Simulation summary

| Compound | Space group | Theory | Remark | Result |
|---|---|---|---|---|
| Al₂Fe₅Ge | P4/nmm, tetragonal | r²SCAN | - | maximum local moment m_max 2.79 Bohr magnetons; μ_0M_s 1.37 T; abs(P(E_F)) 55 %; energy change from FM to the most stable non-FM ordering 6 meV per magnetic atom |
| Mn₂Ca₃O₅ | R-3m, rhombohedral | HSE06 | - | maximum local moment m_max 4.33 Bohr magnetons; μ_0M_s 0.00 T; energy change from FM to the most stable non-FM ordering -14 meV per magnetic atom |
| PtNi₉ | P4/m, tetragonal | r²SCAN | - | maximum local moment m_max 0.88 Bohr magnetons; μ_0M_s 0.75 T; abs(P(E_F)) 76 %; energy change from FM to the most stable non-FM ordering 71 meV per magnetic atom |
| TcCu₈Tl₂₃Br₄₈ | P-1, triclinic | r2SCAN+U+rVV10 | the magnetic order is undecided | maximum local moment m_max 2.17 Bohr magnetons; μ_0M_s 0.01 T; abs(P(E_F)) 1 %; energy change from FM to the most stable non-FM ordering 0.0 meV per magnetic atom |
| Cs3W2Si2N8 | Pmm2 | r²SCAN | the magnetic order is undecided | maximum local moment m_max 0.23 Bohr magnetons; μ_0M_s 0.04 T; abs(P(E_F)) 66 %; energy change from FM to the most stable non-FM ordering 2 meV per magnetic atom |
| Mo₁₇MnS₃₆ | Amm2, orthorhombic | HSE06+D3 | the magnetic order is undecided | maximum local moment m_max 2.54 Bohr magnetons; μ_0M_s 0.01 T |
| Bi31MoAs16S31Cl | Pm | r2SCAN+rVV10 | the magnetic order is undecided | maximum local moment m_max 2.43 Bohr magnetons; μ_0M_s 0.02 T; energy change from FM to the most stable non-FM ordering -1 meV per magnetic atom |
| ZnCo₄FeSi₂ | P4/mmm, tetragonal | r²SCAN | - | maximum local moment m_max 2.90 Bohr magnetons; μ_0M_s 0.84 T; abs(P(E_F)) 47 %; energy change from FM to the most stable non-FM ordering 24 meV per magnetic atom |
| Al₃FeTi₂ | P6₃/mmc, hexagonal | r²SCAN | - | maximum local moment m_max 2.32 Bohr magnetons; μ_0M_s 0.00 T; abs(P(E_F)) 0.00 %; energy change from FM to the most stable non-FM ordering -98 meV per magnetic atom |
| Pt₆MnU | P4/mmm, tetragonal | r²SCAN | - | maximum local moment m_max 4.30 Bohr magnetons; μ_0M_s 0.52 T; abs(P(E_F)) 55 %; energy change from FM to the most stable non-FM ordering 19 meV per magnetic atom |
| cobalt(II) tellurite | R-3, rhombohedral | r2SCAN+U+rVV10 | - | maximum local moment m_max 2.60 Bohr magnetons; μ_0M_s 0.00 T; energy change from FM to the most stable non-FM ordering -6 meV per magnetic atom |
| PtCa₃O₆ | R-3, rhombohedral | r²SCAN | - | maximum local moment m_max 0.66 Bohr magnetons; μ_0M_s 0.17 T; abs(P(E_F)) 100 %; energy change from FM to the most stable non-FM ordering 19 meV per magnetic atom |
| Fe5Ge2B | I4/mcm | r²SCAN | the magnetic order is undecided | maximum local moment m_max 2.40 Bohr magnetons; μ_0M_s 1.43 T; abs(P(E_F)) 47 %; energy change from FM to the most stable non-FM ordering 0.0 meV per magnetic atom |
| Tl4In2Cr3HfTi2Se16 | C2 | r²SCAN | the magnetic order is undecided | maximum local moment m_max 2.92 Bohr magnetons; μ_0M_s 0.00 T; abs(P(E_F)) 0.00 %; energy change from FM to the most stable non-FM ordering -7 meV per magnetic atom |
| CoCaSi | P4/nmm, tetragonal | r²SCAN | - | maximum local moment m_max 0.88 Bohr magnetons; μ_0M_s 0.00 T; abs(P(E_F)) 0.00 %; energy change from FM to the most stable non-FM ordering -24 meV per magnetic atom |
| IrNiAsSe₃ | Pc, monoclinic | r²SCAN | - | maximum local moment m_max 1.16 Bohr magnetons; μ_0M_s 0.00 T; energy change from FM to the most stable non-FM ordering -86 meV per magnetic atom |
| Fe₃Re₃V₁₀Sb₂ | I4/mmm, tetragonal | r²SCAN | - | maximum local moment m_max 2.44 Bohr magnetons; μ_0M_s 0.00 T; abs(P(E_F)) 0.00 % |
| CdCu₃Tl₄F₁₂ | Im-3, cubic | r²SCAN | - | maximum local moment m_max 0.76 Bohr magnetons; μ_0M_s 0.12 T; energy change from FM to the most stable non-FM ordering 3 meV per magnetic atom |
| ScYC | F-43m, cubic | r²SCAN | - | maximum local moment m_max 0.06 Bohr magnetons; μ_0M_s 0.09 T; abs(P(E_F)) 5 % |
| Al₂Nb₃U₂Si₂ | Pnma, orthorhombic | r²SCAN | the magnetic order is undecided | maximum local moment m_max 2.03 Bohr magnetons; μ_0M_s 0.00 T; abs(P(E_F)) 0.00 %; energy change from FM to the most stable non-FM ordering -13 meV per magnetic atom |
| Cu₂La₂SrO₆ | I4/mmm, tetragonal | r²SCAN | - | maximum local moment m_max 0.49 Bohr magnetons; μ_0M_s 0.00 T; energy change from FM to the most stable non-FM ordering -72 meV per magnetic atom |
| TaLa₆N₈ | Fm-3m, cubic | r²SCAN | the magnetic order is undecided | maximum local moment m_max 0.13 Bohr magnetons; μ_0M_s 0.04 T; abs(P(E_F)) 70 % |
| Bi₄GaTi₃Cs | P6/mmm, hexagonal | r2SCAN+rVV10 | the magnetic order is undecided | maximum local moment m_max 0.53 Bohr magnetons; μ_0M_s 0.08 T; abs(P(E_F)) 27 %; energy change from FM to the most stable non-FM ordering 0.0 meV per magnetic atom |
| Os₂CoRe | Pmmn, orthorhombic | r²SCAN | - | maximum local moment m_max 0.94 Bohr magnetons; μ_0M_s 0.00 T; abs(P(E_F)) 0.00 %; energy change from FM to the most stable non-FM ordering -17.2 meV per magnetic atom |